[r²SCAN] K3LiBe2H8 (space group P-3m1): formation energy per atom = -0.4 eV atom⁻¹
[r2SCAN+U+rVV10] MnRbCsBr4 (space group P2_1/m): formation energy per atom = -1.7 eV atom⁻¹
[r²SCAN] CrNaRb2H6 (space group Fm-3m): formation energy per atom = -0.3 eV atom⁻¹
[r2SCAN+rVV10] NaKTeBr6 (space group P312): formation energy per atom = -1.0 eV atom⁻¹
[r²SCAN] ZnPtRuZr (space group F-43m): formation energy per atom = -0.7 eV atom⁻¹
[r2SCAN+rVV10] ordered Cs1.5Na0.5ThSe3 (space group C2/m): formation energy per atom = -1.8 eV atom⁻¹
[r²SCAN] RhTl2F5 (space group C2/c): formation energy per atom = -1.9 eV atom⁻¹
[r²SCAN] calcium monophosphide (space group P-6m2): formation energy per atom = -1.2 eV atom⁻¹
[r2SCAN+rVV10] CsRb2PuI8 (space group P2/m): formation energy per atom = -1.4 eV atom⁻¹
[r²SCAN] europium disilicide (space group I4_1/amd): formation energy per atom = -0.6 eV atom⁻¹
[r²SCAN] Mg3CaSr3 (space group Cmmm): formation energy per atom = 0.0 eV atom⁻¹
[r2SCAN+rVV10] Rb4As2S5 (space group Cm): formation energy per atom = -1.0 eV atom⁻¹
[r²SCAN] TlCuIF2 (space group P21/m): formation energy per atom = -1.4 eV atom⁻¹
[r2SCAN+rVV10] C15H17N3O5 (space group P2_1): formation energy per atom = -0.2 eV atom⁻¹
[r2SCAN+U] Pd2CoF9 (space group C2): formation energy per atom = -1.7 eV atom⁻¹
[r²SCAN] Ga3ZnY4 (space group Imm2): formation energy per atom = -0.7 eV atom⁻¹